| compound | symmetry | functional | remark | result |
|---|---|---|---|---|
| Ag2ZnSiS3Se | Cm | HSE06 | - | volume per atom 21.8 Å3/atom |
| In4PN2Sb | Pm, no. 6 | SevenNet-0 (machine-learned potential) | doubtful: it relaxed to a cell whose proportions differ from the given one's by over 8% | wavenumber of the lowest-lying optical phonon at the Brillouin zone centre (negative if imaginary) 37.56 cm^-1 |